{"formula": "Zn2InSb2", "sg": "P-3m1, #164", "xc": "PBEsol", "computed band gap [eV]": 0.00}
{"formula": "Na2LiH3I2ClBr3", "sg": "P1, #1", "xc": "DD-RSH-CAM+SOC", "computed band gap [eV]": 6.48}
{"formula": "3R-WS2", "case": "-1.2% axial strain in the [1-100] direction", "xc": "r²SCAN+D3(BJ)", "total energy per atom referenced to zero strain [meV per atom]": 2.042, "uniaxial stress (+ tensile, − compressive) [GPa]": -2.983}
{"formula": "Hf2TiN2", "sg": "R3m, #160", "case": "lattice fixed to that of Hf2ZrN2", "xc": "r2SCAN", "remark": "doubtful", "phonon-induced electrical resistivity parallel to the basal plane at 300 K [μΩ-cm]": 196.0, "ρc (phonon-limited, 300 K) [μΩ-cm]": 216.0, "EPC constant λ": 1.329, "electronic mean free path ℓ at 300 K [nm]": 1.462}
{"formula": "ordered CaIn0.5Ga0.5N", "sg": "P4mm, #99", "xc": "LDA", "DOS within ~0.2 eV of EF [states/eV per atom]": 0.138}
{"formula": "cristobalite-type PNO", "sg": "I212121, #24", "case": "(010) in-plane biaxial strain of +1%", "xc": "mTASK", "computed min. direct gap [eV]": 7.611}
{"formula": "Rh2Ni4AlGe5", "sg": "I4/mmm, #139", "xc": "r²SCAN+rVV10", "DOS within ~0.4 eV of EF [states/eV per atom]": 0.513}
{"formula": "LaYH4", "sg": "P4/nmm, #129", "case": "2/2 SL", "xc": "r2SCAN", "room-temperature resistivity [μΩ-cm]": 22.5}